Computed values

According to HSE06@PBE, zinc-blende silicon carbide ((110) in-plane biaxial strain of +2.25%) has a calculated band gap of 2.10 eV. In experiments on unstrained SiC (β (cubic, diamond-type), F-43m), the band gap is 2.2 eV.

According to MACE-MPA-0 (machine-learned potential), Ge$_{2}$BiGaTe$_{5}$ [P3m1, No. 156] (P3m1-type order, 10% pairs of dissimilar atoms) (remark: doubtful: it includes the strain energy of another functional's geometry) has an energy relative to the P3m1 order with 20% unlike pairs of 11.56 meV/atom.

According to DFT (r2SCAN), YInN2 [P4/nmm] (+1.5% biaxial strain in the (001) plane) has a lowest optical phonon at the zone centre (negative if imaginary) of 66.17 cm⁻¹.

At the SevenNet-0 (machine-learned potential) level, TiHf$_{2}$NbO$_{8}$ [Pmmm, No. 47] shows a bulk modulus of 206 GPa.